First-principles data

formula; symmetry; theory; atomic volume [Å³/atom]
MgZnO2; Pmmn; DFT (PBEsol); 9.5